## diffusion of the pair of substitutional O and a vacancy on N sites along the (11-22) twin boundary in WC-type TaN
DFT (PBEsol) results
remark: not checked against measurements
migration barrier (along [1-100]): 2.56 eV
migration barrier (along [11-2-3]): 2.42 eV
migration barrier in the easiest direction minus the bulk's: -1.24 eV
migration barrier in the easiest direction minus the bulk's, plus the segregation energy: -3.62 eV

## IrAl in Pm-3m, Ni migration by the vacancy mechanism, on Al's site, paired with a vacancy of Al
r2SCAN meta-GGA results
remark: not checked against measurements; the ideal crystal is unstable in this method; activation energies built on it missed their lab check
migration barrier (in all three dimensions): 2.68 eV
top of the highest hop in which the guest moves (above the lowest guest-vacancy pair): 2.68 eV

## Mo1 Si2 in I4/mmm, vacancy-mediated Ca diffusion, on Si's site, paired with a vacancy of Si
PBEsol on r²SCAN geometries results
remark: not checked against measurements; activation energies built on it missed their lab check
migration barrier (within the (001) plane): 1.29 eV
upper bound on the migration barrier (in all three dimensions): 2.20 eV
top of the highest hop in which the guest moves (above the lowest guest-vacancy pair): 0.32 eV

## C1 N1 Ti2 in I41/amd, diffusion of the Ir_Ti-V_Ti complex, an ordered alloy
optB86b-vdW on r²SCAN geometries results
remark: not checked against measurements; activation energies built on it missed their lab check
migration barrier (in all three dimensions): 4.16 eV
top of the highest hop in which the guest moves (above the lowest guest-vacancy pair): 2.87 eV